When CSi4 [C2/m] is calculated with OFR2, the density of states within about 0.2 eV of the Fermi level is 0.067 states/eV per atom.
We ran HSE06 hybrid DFT on AgGaSc [P-6m2] (uniaxial [1-100] strain of -0.75%) and found that its density of states within about 0.2 eV of the Fermi level is 0.453 states/eV per atom, its mean Fermi velocity is 5.851 10⁵ m/s, its energy relative to the unstrained cell is 0.452 meV/atom and its uniaxial stress, positive in tension is -1.194 GPa.
We ran GGA-PBEsol on TiPtHg [P4/nmm] (+1.2% shear strain between [100] and [001]) and found that its density of states within about 0.2 eV of the Fermi level is 0.924 states/eV per atom, its energy relative to the unstrained cell is 0.365 meV/atom and its shear stress is 0.572 GPa.
We ran r2SCAN+D3(BJ)-ATM+SOC on α-PtTi and found that its density of states within about 0.2 eV of the Fermi level is 0.835 states/eV per atom and its mean Fermi velocity is 3.545 10⁵ m/s.
When LaLuPS [R3m] is calculated with optB88-vdW, the density of states within about 0.2 eV of the Fermi level is 0.348 states/eV per atom and the mean Fermi velocity is 6.613 10⁵ m/s.
We ran GGA-PBEsol on Al2PtSr [R-3m] and found that its density of states within about 0.2 eV of the Fermi level is 0.709 states/eV per atom, its mean Fermi velocity is 4.119 10⁵ m/s, its shear modulus (Hill average) is 36.61 GPa, its Young's modulus (Hill average) is 92.63 GPa, its elastic constant C11 is 181.5 GPa and its elastic constant C12 is 53.72 GPa.
We ran r2SCAN+SOC on Ta2W [I4/mmm] and found that its density of states within about 0.2 eV of the Fermi level is 0.910 states/eV per atom and its mean Fermi velocity is 5.200 10⁵ m/s.
We ran r2SCAN meta-GGA on NiSeTe [P3m1] (in the PdTeSe lattice) and found that its density of states within about 0.2 eV of the Fermi level is 0.494 states/eV per atom, its mean Fermi velocity is 4.669 10⁵ m/s, its Drude plasma energy (mean over directions) is 3.911 eV, its Drude plasma energy (in the basal plane) is 4.043 eV, its Drude plasma energy (along c) is 3.631 eV and its resistivity times mean free path, ρλ (mean over directions) is 18.10 10⁻¹⁶ Ω m².
When B2CoMn3 [Fmm2] (in the PdMn3B2 lattice) is calculated with optB86b-vdW, the density of states within about 0.2 eV of the Fermi level is 0.920 states/eV per atom, the spin polarisation near the Fermi level is -4.90 % and the largest spin moment on one atom is 2.602 μB.
We ran HSE06 hybrid DFT on ordered Al0.5In0.25Ga0.25 [P4/mmm] (remark: doubtful) and found that its density of states within about 0.2 eV of the Fermi level is 0.387 states/eV per atom and its mean Fermi velocity is 11.44 10⁵ m/s.
We ran HSE06 hybrid DFT on D1a Ni4W (uniaxial ε_[110] = +2.4%, ε⊥ = 0) and found that its density of states within about 0.2 eV of the Fermi level is 0.514 states/eV per atom, its energy relative to the unstrained cell is 7.417 meV/atom and its uniaxial stress, positive in tension is 8.489 GPa.
When Al2PtYZn [I4mm] is calculated with r2SCAN meta-GGA, the density of states within about 0.2 eV of the Fermi level is 0.452 states/eV per atom, the Drude plasma energy (mean over directions) is 5.512 eV, the Drude plasma energy (in the basal plane) is 5.731 eV, the Drude plasma energy (along c) is 5.045 eV, the resistivity times mean free path, ρλ (mean over directions) is 11.77 10⁻¹⁶ Ω m² and the resistivity times mean free path, ρλ (in the basal plane) is 10.61 10⁻¹⁶ Ω m².